According to r²SCAN, bulk diffusion of Pb in fcc Rh (remark: this method missed its lab check) has a vacancy-mediated migration barrier of substitutional Pb on Rh sites, as an Pb–vacancy pair of 1.94 eV.